DFT results

Calculations on yttrium oxyorthogermanate (Y2GeO5) (C2/c, No. 15) with r2SCAN yield a compression modulus of 84 GPa.
With r2SCAN+rVV10, we obtain for pyrite-type osmium(IV) sulfide (Pa-3, No. 205) a density of 9.49 g/cm³, an energy relative to competing phases of -528 meV atom⁻¹ and an atomization energy per atom of 5.44 eV/atom. Experiment gives OsS2 (Pa-3) a density of 9.52 g/cm³ (erlichmanite, from X-ray cell) and a cohesive energy of 5.11 eV per atom (heats of formation).
With r2SCAN, we obtain for the (110) surface of ThCeCN (P4/mmm, No. 123) a surface energy γ of 0.82 J m-2.
With r2SCAN, we obtain for Cu2BeSnTe4 (I-4) a volume per atom of 27.1 Å3/atom.